Calculated properties

We ran r2SCAN on Y2Fe5Si4 [Fmmm] and found that its resistivity–mean free path product along the worst axis is 59.7 ×10⁻¹⁶ Ω m² and its spin polarisation of the current is 17 %. When SrZn3Al4 [P4/mmm] is calculated with r2SCAN, the V/N is 19.2 Å^3/atom. When RbPbVO4 [P21/m] is calculated with r²SCAN shifted to the HSE06 gap, the refractive index at 589 nm at 31° to the c axis is 1.90, the RI at 589 nm (along b) is 1.94 and the 589 nm refractive index along an indicatrix axis inclined at 12° to a is 1.99. We ran r2SCAN on Au2ZrAl [Fm-3m] and found that its unscreened Drude plasma energy is 5.49 eV, its energy of the lowest-lying plasmon is 13.04 eV, its quasi-static Q_LSPR (−ε1/ε2) at 633 nm is 0.07, its αs (opaque sample) is 43 %, its VLT (10 nm film) is 23 % and its average imaginary part of the interband relative permittivity (800–2500 nm) is 18. When Zr2O [P312] is calculated with r2SCAN, the ΔHf is -1.96 eV/atom. We ran r²SCAN+rVV10 on FrSbCl6 [C2/c] and found that its ΔHf is -1.38 eV/atom. We ran r2SCAN on LaNi4In [F-43m] and found that its optical dielectric constant (real part, 633 nm) is -3.0 and its Im(ε) at 633 nm is 17. When RbSO2F [P21/m] is calculated with r2SCAN, the absolute value of the nuclear quadrupole coupling constant of sulfur is 35.8 MHz, the S NQR frequency ν_NQR (highest line) is 19.5 MHz, the electric field gradient (EFG) Vzz at oxygen nuclei is 9.65 ×10²¹ V/m², the O-site field-gradient asymmetry parameter is 0.63, the absolute value of the nuclear quadrupole coupling constant of oxygen is 5.97 MHz and the O NQR frequency ν_NQR (highest line) is 1.68 MHz. We ran r2SCAN on SrIr2Ga9 [P6/mmm] and found that its resistivity–mean free path product along the worst axis is 38.6 ×10⁻¹⁶ Ω m². We ran r2SCAN on Zr6CoZn5 [Immm] and found that its electric field gradient (EFG) Vzz at cobalt nuclei is 0.11 ×10²¹ V/m², its Co-site field-gradient asymmetry parameter is 0.86, its absolute value of the nuclear quadrupole coupling constant of cobalt is 1.13 MHz and its Co NQR frequency ν_NQR (highest line) is 0.224 MHz. We ran r2SCAN on RbNp2F7 [Cmmm] and found that its c-axis hole mass mh,c is 22 mₑ. We ran r²SCAN+rVV10 shifted to the HSE06 gap on Ba3La2UP6 [C2/m] and found that its calculated E_onset − Eg is 0.12 eV, its optical absorption edge at 10 μm⁻¹ (direct transitions only) is 1.45 eV, its α_dir(589 nm) is 36 per μm and its ideal solar cell efficiency for a 0.5 μm thick absorber with direct absorption only is 28.9 %. We ran r²SCAN+rVV10 on SrSb3Te6 [P21/m] and found that its 5s-projected electron count per Sb site in the occupied bands is 1.9, its DOS-weighted average of E − EF over occupied Sb 5s states is -8.83 eV, its 5p-projected electron count per Sb site in the occupied bands is 2.7, its 5s-projected electron count per Te site in the occupied bands is 1.9, its DOS-weighted average of E − EF over occupied Te 5s states is -10.74 eV and its 5p-projected electron count per Te site in the occupied bands is 4.4. When Ba2MgAs2 [Ibam] is calculated with r²SCAN+rVV10, the elastic shear modulus is 19.0 GPa, the Young's modulus of elasticity is 49.4 GPa, the Poisson ratio is 0.30, the density is 4.70 g/cc, the bulk modulus (K) is 41.4 GPa and the universal elastic anisotropy index is 0.43. When Ca2FeCrO5 [Pnma] is calculated with r²SCAN+U, the electron density-of-states effective mass is 12 mₑ, the CB effective density of states at room temperature is 9.8e+20 per cm³, the ΔE to next CB (same spin) is 0.00 eV, the effective mass of holes is 3.4 mₑ, the effective hole mass for density of states calculations is 5.0 mₑ and the 300 K effective density of valence-band states NV is 2.8e+20 per cm³. We ran r²SCAN+rVV10 shifted to the HSE06 gap on pentaerythritol (C5H12O4) and found that its no(589 nm) is 1.59 and its refractive index at 589 nm for light polarized along c is 1.57. When Y4RhIn3 [P4/mmm] is calculated with r2SCAN, the density of states at the Fermi level is 0.49 per eV per atom. We ran r2SCAN on Ba2Ag3Au [Fmmm] and found that its B0 is 40 GPa. We ran r²SCAN+rVV10 shifted to the HSE06 gap on CsLa2CuS4 [Cmcm] and found that its calculated E_onset − Eg is 1.23 eV, its optical absorption edge at 10 μm⁻¹ (direct transitions only) is 3.50 eV, its α_dir(589 nm) is 0.35 per μm and its ideal solar cell efficiency for a 0.5 μm thick absorber with direct absorption only is 7.9 %. When NbMo3B4 [Amm2] is calculated with r2SCAN, the resistivity–mean free path product along the worst axis is 11.5 ×10⁻¹⁶ Ω m². When ScTi2SnN [P4/mmm] is calculated with r2SCAN, the ħω_p is 2.23 eV, the RMS Fermi velocity is 1.94 ×10⁵ m/s, the resistivity–mean free path product (ρλ) is 21.0 ×10⁻¹⁶ Ω m², the ħω_p,min is 2.13 eV, the maximum plasma frequency is 2.28 eV and the product of resistivity and electron mean free path along the most favourable axis is 19.8 ×10⁻¹⁶ Ω m². We ran r2SCAN on LaCoIn2 [Cmcm] and found that its Im ε_inter at ħω = 3 eV is 18 and its Im ε_inter at ħω = 5 eV is 7.2. We ran r²SCAN+rVV10 on ordered Tl2Te0.5Se2.5 [I4/m] and found that its optical dielectric constant (real part, 633 nm) is -9.0 and its Im(ε) at 633 nm is 29. When RhIn6Ge2 [P-62m] is calculated with r2SCAN, the ħω_p is 4.95 eV, the RMS Fermi velocity is 7.91 ×10⁵ m/s, the resistivity–mean free path product (ρλ) is 16.9 ×10⁻¹⁶ Ω m², the ħω_p,min is 4.40 eV, the maximum plasma frequency is 5.88 eV and the product of resistivity and electron mean free path along the most favourable axis is 12.6 ×10⁻¹⁶ Ω m².